- BaCu(CO3)F2 in Pbcm: r²SCAN shifted to the HSE06 gap refractive index for 589 nm light polarised parallel to the a-axis 1.68, nb(589 nm) 1.76, RI at 589 nm (along c) 1.60
- Ca5Sn2Te2 in #64: r²SCAN+rVV10 shifted to the HSE06 gap refractive index for 589 nm light polarised parallel to the a-axis 3.96, nb(589 nm) 3.66, RI at 589 nm (along c) 3.89
- K2Cu2US4 in #12: r²SCAN shifted to the HSE06 gap refractive index along c* at a wavelength of 589 nm 2.23, refractive index for 589 nm light polarised parallel to the a-axis 2.64, nb(589 nm) 2.75
- C6H12PN3 in #160: r²SCAN+rVV10 shifted to the HSE06 gap refractive index perpendicular to the c axis at 589 nm 1.76, RI at 589 nm (along c) 1.80
- Rb3AuH4 in #59: r²SCAN shifted to the HSE06 gap refractive index for 589 nm light polarised parallel to the a-axis 2.14, nb(589 nm) 2.00, RI at 589 nm (along c) 2.13
- RbLiHgBr4 in #11: r²SCAN+rVV10 shifted to the HSE06 gap refractive index at 24° from [001] at a wavelength of 589 nm 1.85, nb(589 nm) 1.95, refractive index n at 37° from [100] (λ = 589 nm) 2.04
- NaClF6 in #12: r²SCAN shifted to the HSE06 gap nb(589 nm) 1.78, refractive index at 8° from [001] at a wavelength of 589 nm 1.79, refractive index nearly perpendicular to (100) at a wavelength of 589 nm 1.80
- ZnPdO3 in #148: r²SCAN shifted to the HSE06 gap refractive index perpendicular to the c axis at 589 nm 3.05, RI at 589 nm (along c) 2.98
- NaLiCdTe2 in P3m1: r²SCAN+rVV10 shifted to the HSE06 gap refractive index perpendicular to the c axis at 589 nm 2.73, RI at 589 nm (along c) 2.78
- Nd2CuScS5 in #36: r²SCAN shifted to the HSE06 gap refractive index for 589 nm light polarised parallel to the a-axis 2.79, nb(589 nm) 3.06, RI at 589 nm (along c) 2.85
- NaNd3GeS7 in #173: r²SCAN shifted to the HSE06 gap refractive index perpendicular to the c axis at 589 nm 2.64, RI at 589 nm (along c) 2.66
- Cs2SiSe2S in #12: r²SCAN+rVV10 shifted to the HSE06 gap nb(589 nm) 1.93, refractive index at 56° from [001] at a wavelength of 589 nm 2.07, refractive index n at 21° from [100] (λ = 589 nm) 2.10